Calculated properties

| Crystal | Symmetry | Functional | Sb quadrupolar coupling constant CQ (absolute value) [MHz] | Highest nuclear quadrupole resonance frequency of antimony [MHz] |
|---|---|---|---|---|
| Zr6NiSb2 (zirconium nickel antimonide) | P-62m | r2SCAN | 22.4 | 6.71 |